With r²SCAN+rVV10//rev-vdW-DF2, we obtain for *CH$_{3}$OH → *CH$_{2}$OH + *H over Rh(111) (remark: the same calculation in rev-vdW-DF2 missed its lab check; the slab's lower magnetic state isn't used) an energy barrier for the surface reaction from the adsorbed initial state of 0.65 eV and an E$_{TS}$ − E(gas-phase reactant) of -0.18 eV.
Calculations on H$_{2}$S on AlN(0001) terminated by a 3:1 mix of OH and H$_{2}$O on the top Al atoms (adsorbed without dissociation, 1.00/nm²) with rev-vdW-DF2//r²SCAN+rVV10 (remark: not checked against measurements; the slab has an unscreened polarization field; the surface is metastable, as it has a lower form) yield an adsorbate binding energy E$_{b}$ (more negative = stronger binding) of -0.30 eV.